Calculated properties

amorphous HfO2 with 6.7 OH/nm², (cyclopentadienyl)trimethoxohafnium adsorbed on a full inhibitor layer of (dimethylamino)trimethylsilane (bound by SiMe3(NMe2) + H* → SiC3H9* + C2H7N; 2.5 per nm²), less one molecule per cell,, 1.19 nm² cell
functional: transition-state theory on r2SCAN+rVV10
remark: not checked against measurements; one patch of a glass that a learned potential made; with estimated vibrations
Arrhenius activation energy of molecular desorption (250 °C): 1.58 eV
log10 of the prefactor of molecular desorption in s⁻¹ (250 °C): 23.2
log10 of the rate constant of molecular desorption in s⁻¹ (150 °C): 4.4
log10 of the rate constant of molecular desorption in s⁻¹ (250 °C): 8.0
log10 of the rate constant of molecular desorption in s⁻¹ (350 °C): 10.5